Simulation summary

SevenNet-l3i5 (machine-learned potential) gives Sr3Sc2O5Te (space group P4/mmm) a bulk modulus K of 80 GPa. GGA-PBEsol gives Ba3Sc2ZrO9 (space group P-3m1) a bulk modulus K of 136 GPa. GGA-PBEsol gives Rb2SiH6 (space group Fm-3m) a bulk modulus K of 19 GPa. HSE06 gives Ti4HfRu (space group P4/mmm) a bulk modulus K of 139 GPa.